With r2SCAN, we obtain for Ga4ZnAs4S in Cm a formation energy of -0.52 eV per atom. With HSE06+D3, we obtain for Bi2Se3 in P-3m1 a formation energy of -0.41 eV per atom. As measured, Bi2Se3 (R-3m) has a formation enthalpy of -140.2 kJ/mol. With r2SCAN, we obtain for calcium acetylide (CaC2) in Cmcm a formation energy of -0.08 eV per atom. Experimentally, CaC2 (C11, I4/mmm) has a formation enthalpy of -59.8 kJ/mol (298 K). With r2SCAN, we obtain for Au3Si4P4H in Cmc21 a formation energy of -0.19 eV per atom. With r2SCAN, we obtain for Sc2C3 in I-43d a formation energy of -0.39 eV per atom. With PBEsol, we obtain for the bismuth indium gallium oxide Bi4In8Ga4O21 in Cm a formation energy of -1.53 eV per atom. With r²SCAN+U, we obtain for the calcium nickel fluoride CaNi2F6 in P-31m a formation energy of -2.94 eV per atom. With r²SCAN+rVV10, we obtain for Y3P2Te in P-3m1 a formation energy of -1.86 eV per atom. Calculations on the indium gallium nitride In4GaN5 in Pna21 with r²SCAN+rVV10 yield a formation energy of -0.25 eV per atom. Calculations on InAgSi2Sb4 in I-42m with r²SCAN+rVV10 yield a formation energy of 0.15 eV per atom. With r2SCAN, we obtain for TiAuAl in F-43m a formation energy of -0.51 eV per atom. Calculations on the tungsten nickel boride WNiB2 in C2/m with r2SCAN yield a formation energy of -0.30 eV per atom. With HSE06, we obtain for YTa3S6 in P6322 a formation energy of -1.58 eV per atom. With r2SCAN, we obtain for MgZn2-type Tc2Sc a formation energy of -0.32 eV per atom. With r2SCAN, we obtain for Sn3CrZn8O2N10 in Pc a formation energy of -0.37 eV per atom. Calculations on the lutetium iridium indium boride Lu2Ir5InB2 in Cmmm with r2SCAN yield a formation energy of -0.60 eV per atom.